First-principles data

1. Al1 N1, B–B defect pair (B_Al–B_Al), charge -1, spin 1/2, about C1 symmetry, nucleus: Al with 4 N at 1.89 to 1.92 Å, 3.1 Å from the atom with the most spin: r2SCAN on HSE06 geometries (remark: this charge is never the stable one; the isotropic part lacks core polarization) isotropic ²⁷Al HFCC 26.3 MHz, ²⁷Al anisotropic hyperfine constant b (A∥ = a + 2b) 1.65 MHz
2. the gas-phase abstraction InCl3 + GeH3 → InCl2 + GeH3Cl: transition-state theory with Eckart tunneling on r2SCAN-D4//ωB97X-D3(BJ) (remark: overstated, as the saddle lies below the reactants) log10(k_∞/cm³ molecule⁻¹ s⁻¹) at 100 °C -10.8, log10(k_∞/cm³ molecule⁻¹ s⁻¹) at 200 °C -11.3, log10(k_∞/cm³ molecule⁻¹ s⁻¹) at 300 °C -11.6, log10(k_∞/cm³ molecule⁻¹ s⁻¹) at 400 °C -11.8
3. pristine rutile SnO2(110), etch step *OH + *OH → *O + H2O(g) (H2O forming from OH and a neighbouring OH; once the site has reacted with 2 HF), 1.29 nm² surface cell: r2SCAN+rVV10 (remark: not checked against measurements; a better way to the gas may need less; sensitive to the slab's thickness; the initial surface may have a lower form) overall activation energy (maximum energy rise from any state to any later state, desorption included) 3.75 eV
4. hydroxylated m-HfO2(001) at a bridging OH coverage of 7.6 nm⁻², surface Hf atom (bonded to 6 O, and to N of the adsorbate; 0.9 Å below the adsorbate-free surface's top heavy atom) beside the adsorbed product of the step O-H* + Ta(NtBu)(NEt2)3 → O-Ta(NtBu)(NEt2)2* + HNEt2, adsorbate coverage of 0.95 per nm²: HSE06 ΔSCF on r2SCAN+rVV10 geometries (remark: its lab check passed, but had no case like this; the product may have lower forms; less sure for a transition metal in a compound) ΔE_B(Hf 4f7/2) relative to the substrate line -0.04 eV
5. dissociation of adsorbed CH3N into CH2N* and H* on Al-terminated NiAl(100): harmonic transition-state theory on rev-vdW-DF2 (remark: this method missed its lab check on barriers) log10 of the rate constant of the forward reaction in s⁻¹ at 200 °C 10.2, log10 of the rate constant of the forward reaction in s⁻¹ at 300 °C 10.7, log10 of the rate constant of the forward reaction in s⁻¹ at 400 °C 11.0, log10 of the site-normalized backward rate constant in s⁻¹ at unit coverages, 300 °C 9.2
6. amorphous In-Ga-O with In:Ga = 2:1, metal with the most spin at an O vacancy (charge +1): LAK on r2SCAN geometries (remark: not checked against measurements; a learned potential made the glass; the isotropic part lacks core polarization; such forms are almost never the stable ones; most sites may ionize in a larger cell; some sites ionize in HSE06) mean ⁶⁹Ga Fermi-contact hyperfine coupling across 7 sites where that is Ga 1786 MHz, lowest ⁶⁹Ga Fermi-contact hyperfine coupling across 7 sites where that is Ga 1183 MHz, maximum isotropic ⁶⁹Ga HFC over 7 sites where that is Ga 2661 MHz, 1σ spread of ⁶⁹Ga A_iso over 7 sites where that metal is Ga 542 MHz
7. amorphous HfO2 between W(110) electrodes with 6.2 more O per nm², O atom (bonded to 3 W at 2.06 to 2.35 Å and 1 Hf at 2.06 Å; 2.6 Å from the defect's centre; 1.4 Å outside the electrode's outer plane) at interstitial O (1.3 Å outside the electrode's outer plane) in a stack: LAK ΔSCF on r2SCAN geometries (remark: atoms' shifts narrowly missed their lab check; one small model of the interface; the stack has a lower, rebuilt form; includes a wider rearrangement of the stack) change in the same atom's O 1s binding energy on introducing the defect 0.52 eV
8. (0001)-cut slab of B4 (wurtzite, P63mc) ZnO with 6 cationic layers and vacuum on both sides, adsorption of OH⁻ at the positive polar face and H⁺ at the opposite face, each at an areal density of 1 per 36 Å², 2×2 cell: r2SCAN on r2SCAN+rVV10 geometries (remark: not checked against measurements; unsure, as the film's gap is nearly or fully closed in r2SCAN+rVV10; includes the effect of the field from its faces' net charge) surface excess energy per unit area relative to the parent crystal and gaseous H2O at 0 K, averaged over both sides 1.052 J/m2, ΔE vs. bulk WZ (P63mc) + free H2O at 0 K 197.8 meV per cation
9. gas-phase abstraction Cu(P(CH3)3)(acac) + Cl → Cu(CH3C(O)CHC(CH2)O)(P(CH3)3) + HCl, acac: acetylacetonate: r2SCAN-D4//ωB97X-D3(BJ) (remark: the same calculation in ωB97M-V missed its lab check on transition metals' reaction enthalpies) heat of reaction ΔH at 298 K -56.6 kJ mol⁻¹
10. H:GaP(001)-2×2, reaction Mg(C5H5)2(g) + H* → MgC5H5* + C5H6(g) (exchange with a surface group; the molecule's C atom bonds to the surface group's H atom, and the rest of the molecule stays on the surface) at a surface P atom, dimers with one H each, 1.18 nm² simulation cell: HSE06-D3(BJ)//r2SCAN+rVV10 (remark: not checked against measurements) E_a (relative to the adsorbed state) 0.74 eV, transition-state energy relative to the separated reactants -0.22 eV, activation energy of the reverse reaction starting from the adsorbed products 0.15 eV, overall activation energy, largest rise from any state to a later one, with desorption included 0.92 eV
11. alpha-TeO2 (space group P4_12_12), Ag substitutional on Te (Ag_Te): DD-RSH-CAM d_min(Ag–O), q = +1 2.21 angstrom, displacement of Ag from the lattice site in charge state +1 0.28 angstrom, d_min(Ag–O), q = -2 2.09 angstrom, displacement of Ag from the lattice site in charge state -2 0.30 angstrom, d_min(Ag–O), q = -3 2.34 angstrom, displacement of Ag from the lattice site in charge state -3 0.46 angstrom
12. SiCl4* → SiCl3* + Cl* on Si-terminated TaSi2(10-12) with 11.8 Si/nm² preadsorbed, surface cell area 1.53 nm²: RPBE//rev-vdW-DF2 (remark: DFT didn't follow the whole path) energy of the activated complex relative to the reactant in the gas phase 0.92 eV